Simulation summary

transition-state theory on rev-vdW-DF2//r2SCAN+rVV10 (no better than guessing on published processes) gives the initial uptake of RuO4 after the inhibitor benzenethiol (100 Pa; a layer with a one-molecule gap in each cell wherever it stays) on bare Cu(111) vs. methylated a-SiO2 as a SiOCH model (2.8 nm⁻² Si-CH3, 1.4 nm⁻² OH) (precursor pressure of 10 Pa) (remark: this method missed its lab check on sticking probabilities; first steps on ideal surfaces, not a film's selectivity; one patch of a glass that a learned potential made; the slab may have a lower form; this approach missed its lab check on selectivity; uptake on Cu(111) is rough; uptake on SiOCH may be too low) a lg of the substrate-to-substrate uptake rate ratio, Cu(111) divided by SiOCH, T = 150 °C of 5.8 and a lg of the substrate-to-substrate uptake rate ratio, Cu(111) divided by SiOCH, T = 250 °C of 4.8.